Simulation summary

crystal  space group  case  method  remark  average electron effective mass [m_e]
AgF$_{5}$Li$_{4}$  R$\bar{3}$m, No. 166  -  GGA-PBE  -  1.65
ordered W$_{0.5}$Mo$_{0.5}$Se$_{1.5}$Te$_{0.5}$  -  two-dimensional crystal, +1.5% in-plane uniaxial strain perpendicular to the shortest lattice vector  RPBE  -  0.46
KCrAs2O7  C2  -1.5% biaxial strain in the (001) plane  GGA-PBEsol  doubtful: the cells may differ in a second way, such as a distortion that only some of them made, so their differences needn't come from the stated change  0.72
AlLa$_{2}$O$_{6}$Sc  R$\bar{3}$, No. 148  (0001)-plane biaxial strain: +1.6%  BLYP  -  2.76
BiKO$_{6}$Zr$_{2}$  P4/mmm, No. 123  -  GGA-PBE  -  0.45
CuO$_{8}$SbSe$_{2}$  Pm, No. 6  -  GGA-PBEsol  doubtful: the gap is so narrow that the bands may be inverted  1.27
ordered Ba$_{0.5}$Sr$_{0.5}$HfO$_{3}$  P4/mmm, No. 123  -  revPBE  -  0.48
AlInO$_{4}$Zn  R3m, No. 160  (0001)-plane biaxial strain: +2%  DFT-LDA  -  0.24
Bi$_{2}$CaMg$_{2}$  P$\bar{3}$m1, No. 164  -  r2SCAN+D4  -  0.30
Mg2SnSiN4  I-4  -1.6% uniaxial strain along [001]  GGA-PBE  -  0.25
Cs2Pb2Br3I3  Cmmm  -0.75% biaxial strain in the (010) plane  GGA-PBEsol  -  0.16
InGaO3  R32  -1.2% biaxial strain in the (0001) plane  RPBE  -  0.15
AlGa$_{2}$LuO$_{6}$  Cm, No. 8  -  DFT-LDA  -  0.33
O$_{5}$TiW  I4mm, No. 107  fixed HfWO$_{5}$ cell  r2SCAN+rVV10  doubtful  0.44
SSeSi  P3m1, No. 156  -  optB88-vdW  -  0.34
As$_{2}$CdGeRb  P$\bar{1}$, No. 2  -3.6% axial strain along [100] at fixed cross-section  GGA-PBE  -  0.38